DFT results

crystal, symmetry, method, remark, result, expt.
Be4Si3CN8, "C2, no. 5", PET-OMAD-S+D3(BJ) (machine-learned potential), -, polycrystalline shear modulus in the Voigt-Reuss-Hill approximation 188.3 GPa; Hill-averaged Young's modulus 450.9 GPa; maximum zone-centre vibrational frequency of the computational cell 991.6 cm^-1; mixing energy relative to BeCN2 and BeSiN2 in the I-42d structure 64.26 meV atom⁻¹; Poisson's ratio (Voigt–Reuss–Hill average) 0.197; longitudinal wave speed cL in a polycrystal 12.29 km s⁻¹, -
Nb2RuAl3, "P63/mmc, no. 194", r2SCAN, -, polycrystalline shear modulus in the Voigt-Reuss-Hill approximation 99.83 GPa; Hill-averaged Young's modulus 252.5 GPa; elastic modulus C11 299.6 GPa; elastic modulus C12 102.8 GPa; elastic modulus C13 128.6 GPa; elastic modulus C33 291.6 GPa, -
Pb3SSe2, "C2/c, no. 15", PBEsol, -, polycrystalline shear modulus in the Voigt-Reuss-Hill approximation 30.69 GPa; Hill-averaged Young's modulus 77.69 GPa; Poisson's ratio (Voigt–Reuss–Hill average) 0.266; longitudinal wave speed cL in a polycrystal 3.433 km s⁻¹; polycrystalline shear wave velocity 1.939 km s⁻¹, -
ordered Mg0.75Cd0.25TiN2, "P1, no. 1", PET-OMat-S+D3(BJ) (machine-learned potential), -, polycrystalline shear modulus in the Voigt-Reuss-Hill approximation 49.88 GPa; Hill-averaged Young's modulus 133.9 GPa; maximum zone-centre vibrational frequency of the computational cell 784.6 cm^-1; Poisson's ratio (Voigt–Reuss–Hill average) 0.343; longitudinal wave speed cL in a polycrystal 7.218 km s⁻¹; polycrystalline shear wave velocity 3.530 km s⁻¹, -
RbSn2Cl5, I4/mcm, PBEsol, -, polycrystalline shear modulus in the Voigt-Reuss-Hill approximation 9.87 GPa; Hill-averaged Young's modulus 24.43 GPa; elastic modulus C11 34.15 GPa; elastic modulus C12 14.75 GPa, -
In3Ga3P2As4, Pm, optPBE-vdW, -, polycrystalline shear modulus in the Voigt-Reuss-Hill approximation 30.68 GPa; Hill-averaged Young's modulus 77.67 GPa; maximum zone-centre vibrational frequency of the computational cell 312.5 cm^-1; Poisson's ratio (Voigt–Reuss–Hill average) 0.266; Vickers hardness (empirical model) 4.633 GPa; longitudinal wave speed cL in a polycrystal 4.436 km s⁻¹, -
GeO2, C2/m, rigid-ion Morse (force field), -, polycrystalline shear modulus in the Voigt-Reuss-Hill approximation 112.0 GPa; Hill-averaged Young's modulus 287.5 GPa; Poisson's ratio (Voigt–Reuss–Hill average) 0.284; longitudinal wave speed cL in a polycrystal 7.965 km s⁻¹; polycrystalline shear wave velocity 4.374 km s⁻¹; elastic-constant Debye temperature TD 676.1 K, "GeO2 (amorphous): shear modulus 18 GPa, Young's modulus 43.1 GPa, transverse speed of sound 2.21 km/s (290 K), Debye temperature 307 K (from elastic constants, sound velocities); GeO2 (amorphous, vitreous): Poisson's ratio 0.19 (77 K); GeO2 (rutile, P42/mnm): longitudinal speed of sound 8.56 km/s (298 K)"
Cs2Po5, "C2/m, no. 12", PET-MAD-S 1.6 (machine-learned potential), -, polycrystalline shear modulus in the Voigt-Reuss-Hill approximation 8.02 GPa; Hill-averaged Young's modulus 21.08 GPa; Poisson's ratio (Voigt–Reuss–Hill average) 0.315; longitudinal wave speed cL in a polycrystal 2.084 km s⁻¹; polycrystalline shear wave velocity 1.083 km s⁻¹; elastic-constant Debye temperature TD 101.1 K, -
ordered ZnSe0.25S0.25Te0.5, "I-4, no. 82", Stillinger-Weber (force field), -, polycrystalline shear modulus in the Voigt-Reuss-Hill approximation 33.38 GPa; Hill-averaged Young's modulus 88.25 GPa; maximum zone-centre vibrational frequency of the computational cell 414.6 cm^-1; mixing energy relative to Zn2SeTe and Zn2STe in the I-42d structure 0.860 meV atom⁻¹; Poisson's ratio (Voigt–Reuss–Hill average) 0.322; longitudinal wave speed cL in a polycrystal 4.926 km s⁻¹, -
TiOsRuSi, "F-43m, no. 216", PET-MAD-S 1.6 (machine-learned potential), -, polycrystalline shear modulus in the Voigt-Reuss-Hill approximation 129.2 GPa; Hill-averaged Young's modulus 327.1 GPa; elastic modulus C11 450.1 GPa; elastic modulus C12 125.0 GPa; elastic modulus C44 110.7 GPa; Poisson's ratio (Voigt–Reuss–Hill average) 0.266, -
Co3NiAg2Al15, Cm, EAM (force field), doubtful: it relaxed to a cell whose proportions differ from the given one's by over 8%, polycrystalline shear modulus in the Voigt-Reuss-Hill approximation 37.68 GPa; Hill-averaged Young's modulus 100.2 GPa; maximum zone-centre vibrational frequency of the computational cell 301.2 cm^-1; mixing energy relative to CoNiAl5 and CoAgAl5 in the R3m structure 3.917 meV atom⁻¹; Poisson's ratio (Voigt–Reuss–Hill average) 0.329; longitudinal wave speed cL in a polycrystal 5.833 km s⁻¹, -
Sc8AsP5S2, "Immm, no. 71", PET-OMAD-S (machine-learned potential), -, polycrystalline shear modulus in the Voigt-Reuss-Hill approximation 63.49 GPa; Hill-averaged Young's modulus 156.9 GPa; maximum zone-centre vibrational frequency of the computational cell 342.3 cm^-1; mixing energy relative to Sc4As3S and Sc4P3S in the Cmmm structure 3.331 meV atom⁻¹; Poisson's ratio (Voigt–Reuss–Hill average) 0.236; longitudinal wave speed cL in a polycrystal 6.990 km s⁻¹, -
Na2Li2NpO5, "Cm, no. 8", MACE-MPA-0 (machine-learned potential), -, polycrystalline shear modulus in the Voigt-Reuss-Hill approximation 33.58 GPa; Hill-averaged Young's modulus 84.91 GPa; maximum zone-centre vibrational frequency of the computational cell 654.3 cm^-1; mixing energy relative to Na4NpO5 and Li4NpO5 in the I4/m structure 23.08 meV atom⁻¹; Poisson's ratio (Voigt–Reuss–Hill average) 0.264; longitudinal wave speed cL in a polycrystal 4.522 km s⁻¹, -
Sb2STe2, "P2/m, no. 10", r2SCAN+D3(BJ), -, polycrystalline shear modulus in the Voigt-Reuss-Hill approximation 16.79 GPa; Hill-averaged Young's modulus 42.16 GPa; maximum zone-centre vibrational frequency of the computational cell 232.8 cm^-1; Poisson's ratio (Voigt–Reuss–Hill average) 0.256, -
LaLu3O4Bi4S8, "I4mm, no. 107", SevenNet-0+D3(BJ) (machine-learned potential), -, polycrystalline shear modulus in the Voigt-Reuss-Hill approximation 22.13 GPa; Hill-averaged Young's modulus 60.71 GPa; maximum zone-centre vibrational frequency of the computational cell 589.6 cm^-1; mixing energy relative to LuOBiS2 and LaOBiS2 in the P4/nmm structure 8.359 meV atom⁻¹; Poisson's ratio (Voigt–Reuss–Hill average) 0.372, -
ZrTi2PdNi3P4, Pm, SevenNet-l3i5 (machine-learned potential), -, polycrystalline shear modulus in the Voigt-Reuss-Hill approximation 61.78 GPa; Hill-averaged Young's modulus 163.1 GPa; maximum zone-centre vibrational frequency of the computational cell 401.2 cm^-1; mixing energy relative to Zr3PdNi3P4 and Ti3PdNi3P4 in the Pm structure 8.514 meV atom⁻¹; Poisson's ratio (Voigt–Reuss–Hill average) 0.320; longitudinal wave speed cL in a polycrystal 6.097 km s⁻¹, -
ordered In0.125Ga0.875Sb, "Fmm2, no. 42", PET-OMat-S (machine-learned potential), -, polycrystalline shear modulus in the Voigt-Reuss-Hill approximation 26.05 GPa; Hill-averaged Young's modulus 64.52 GPa; Poisson's ratio (Voigt–Reuss–Hill average) 0.238; Vickers hardness (empirical model) 3.934 GPa, -
Sr2Cu, Pnma, MACE-MPA-0 (machine-learned potential), -, polycrystalline shear modulus in the Voigt-Reuss-Hill approximation 10.85 GPa; Hill-averaged Young's modulus 26.43 GPa; Poisson's ratio (Voigt–Reuss–Hill average) 0.218; longitudinal wave speed cL in a polycrystal 2.979 km s⁻¹; polycrystalline shear wave velocity 1.788 km s⁻¹; elastic-constant Debye temperature TD 173.7 K, -
La2O3, "R-3c, no. 167", r2SCAN, -, polycrystalline shear modulus in the Voigt-Reuss-Hill approximation 41.91 GPa; Hill-averaged Young's modulus 111.2 GPa; elastic modulus C11 212.7 GPa; elastic modulus C12 121.2 GPa; elastic modulus C13 70.38 GPa; elastic modulus C33 105.9 GPa, -
Co2Pt2Cu3, R3m, EAM (force field), -, polycrystalline shear modulus in the Voigt-Reuss-Hill approximation 49.00 GPa; Hill-averaged Young's modulus 133.5 GPa; elastic modulus C11 249.6 GPa; elastic modulus C12 133.5 GPa; elastic modulus C13 106.1 GPa; elastic modulus C33 264.0 GPa, -
Mo5Ag, "C2/m, no. 12", EAM (force field), -, polycrystalline shear modulus in the Voigt-Reuss-Hill approximation 100.0 GPa; Hill-averaged Young's modulus 256.1 GPa; Poisson's ratio (Voigt–Reuss–Hill average) 0.281; longitudinal wave speed cL in a polycrystal 5.706 km s⁻¹; polycrystalline shear wave velocity 3.151 km s⁻¹; elastic-constant Debye temperature TD 413.6 K, -
Ba3CaO4, Pm-3m, SevenNet-0 (machine-learned potential), -, polycrystalline shear modulus in the Voigt-Reuss-Hill approximation 34.04 GPa; Hill-averaged Young's modulus 87.87 GPa; elastic modulus C11 115.8 GPa; elastic modulus C12 47.04 GPa; elastic modulus C44 33.81 GPa; Poisson's ratio (Voigt–Reuss–Hill average) 0.291, -
MgScS2, "R-3m, no. 166", PET-MAD-S 1.6 (machine-learned potential), -, polycrystalline shear modulus in the Voigt-Reuss-Hill approximation 52.75 GPa; Hill-averaged Young's modulus 133.3 GPa; elastic modulus C11 159.4 GPa; elastic modulus C12 52.15 GPa; elastic modulus C13 67.24 GPa; elastic modulus C33 151.6 GPa, -
SrYAuSe2S, "Pm, no. 6", PET-OMAD-S (machine-learned potential), -, polycrystalline shear modulus in the Voigt-Reuss-Hill approximation 25.75 GPa; Hill-averaged Young's modulus 66.01 GPa; maximum zone-centre vibrational frequency of the computational cell 251.0 cm^-1; Poisson's ratio (Voigt–Reuss–Hill average) 0.281; longitudinal wave speed cL in a polycrystal 3.646 km s⁻¹; polycrystalline shear wave velocity 2.011 km s⁻¹, -